Calculated properties

Q: What does PBEsol+D3(BJ) give for monoclinic Cu₄SiGeTe₆ [No. 8] (remark: doubtful: it includes the strain energy of another functional's geometry)?
A: The ΔH_mix relative to Cu₂GeTe₃ (Imm2) and Cu₂SiTe₃ (Imm2) is -0.733 meV/atom.